DFT results

Formula	Case	Method	Mean distance from B to 3 N neighbours (for the defect's B) [Å]	Net spin moment [μB]
wurtzite aluminum nitride	B_Al–Sc_Al, defect charge +1, Cs point symmetry	DFT-r2SCAN	1.515	1